Calculated properties

| Crystal | Space group | Functional | Highest LO frequency of the IR-active modes [1/cm] |
|---|---|---|---|
| Li2EuSiO4 | P3121, trigonal | PBEsol+U | 946 |
| antifluorite sodium selenide | Fm-3m, cubic | r²SCAN and r²SCAN+rVV10 | 225 |
| AgBi5S8 | F-43m, cubic | r²SCAN and r²SCAN+rVV10 | 278 |
| La2CoPtO6 | P21/c | r²SCAN+U and HSE06 | 647 |
| Bi2Te3 (bismuth telluride) | R3m, rhombohedral | r²SCAN and r²SCAN+rVV10 | 147 |
| BaMn3(P2O7)2 | P21/c | r²SCAN+U and HSE06 | 1228 |
| Cs2CoI4 | Pnma | r²SCAN+U+rVV10 and HSE06 | 219 |
| LaI3 (lanthanum iodide) | Cmcm, orthorhombic | r²SCAN and r²SCAN+rVV10 | 160 |